DFT results

| Compound | Case | Method | Interatomic distance from Ga to the ligand's O donor atom [angstrom] | Ga–OH bond length [angstrom] | Distance from Ga to the nearest coordinated water oxygen [angstrom] | Longest Ga–O(H2O) bond [angstrom] |
|---|---|---|---|---|---|---|
| [Ga(HCO₃)(OH)(H₂O)₄]+ (solvent: water) | octahedral, singlet, ligand bound by 1 O, protonated at O; ligand, in any protonation state: carbonate | B3LYP-D4/C-PCM with no outer waters | 1.977 | 1.859 | 2.022 | 2.079 |
| [Ga(NO₃)(OH)(H₂O)₄]+ (solvent: water) | octahedral, singlet, ligand bound by 1 O; ligand, in any protonation state: nitrate | B3LYP-D4/C-PCM with no outer waters | 2.055 | 1.848 | 2.023 | 2.056 |
| aqueous [Ga(HO2)(OH)(H2O)4]⁺ | octahedral, singlet, ligand bound by 1 O, protonated at O; ligand, in any protonation state: peroxide | B3LYP-D4/C-PCM with no outer waters | 1.925 | 1.853 | 2.065 | 2.108 |